First-principles data

HSE06 run on FeGa3 (P42/mnm) finished: calculated energy band gap = 0.99 eV